Simulation summary

Calculations on ZnAuLa<sub>2</sub>Ge<sub>2</sub> (space group #25) with DFT (r2SCAN) yield a bulk elastic modulus of 82 GPa.
Calculations on ZnO/Mg0.125Cd0.1875Zn0.6875O on ZnO(10−10) with HSE06 + spin-orbit coupling (remark: this method failed a lab check: barrier for holes) yield a valence band offset ΔE<sub>v</sub> (positive if lower in Mg<sub>0.125</sub>Cd<sub>0.1875</sub>Zn<sub>0.6875</sub>O) of 0.0501 eV.
With r2SCAN+rVV10, we obtain for P63/mmc Zr(10-10) on R-3m CaCN2(01-12) a shortest nearest-neighbor distance across the interface of 2.22 Å and an interface dipole potential of 1.69 eV.
Calculations on I4/mmm Sr4P2O(001) on Fm-3m PbSe(100) with r2SCAN+rVV10 yield an interfacial work of separation of 0.794 J m-2, a shortest nearest-neighbor distance across the interface of 2.83 Å and an interface dipole potential of -1.77 eV.